Ni2MnGa (Fm-3m); GGA-PBE; magnetization M: 1.04 μ_B/atom [measured: saturation moment per atom 1.05 μB]